Calculated properties

According to HSE06 hybrid DFT, a normal Si-Si bond in the near-interface region of SiO₂ on (001)-oriented Si (model 2) (1.9 Å into the Si from interface 1, total charge 0, reaction: Si-Si + NH3 → Si-NH2 + H-Si) (remark: one path at one site in one model; an end point may not be fully relaxed; the path dips below its start; not checked against measurements) has an energy of the reaction-path starting point relative to the neutral site and NH₃ at infinite separation of 0.29 eV.